First-principles data

[MACE-MPA-0 (machine-learned potential)] cubic Ga2Si2O7 (Fd-3m): incompressibility = 238 GPa
[PET-OMat-S (machine-learned potential)] tetragonal Ag2CdTiTe4 (I-42m): incompressibility = 39 GPa
[rVV10] Mg3BN3 (P4/mmm): incompressibility = 117 GPa
[MACE-MPA-0 (machine-learned potential)] rhombohedral YAl2CNO (R-3m): incompressibility = 149 GPa